Calculated properties

| Crystal | Space group | Case | Method | Remark | Log10 of the equilibrium pairing constant (the pairs' concentration over the product of the lone atoms', all per host atom, in dilute solution at 100 °C) | Log10 of the equilibrium pairing constant (the pairs' concentration over the product of the lone atoms', all per host atom, in dilute solution at 400 °C) |
|---|---|---|---|---|---|---|
| Cu (copper) | Fm-3m, cubic | pair of substitutional Ru and Cl atoms on the Cu sublattice, 108-site supercell | PBEsol on rescaled r²SCAN geometries | not checked against measurements; the interaction reaches far, so further shells and periodic images may matter; only an order of magnitude, with no vibrational entropy | 2.4 | 2.0 |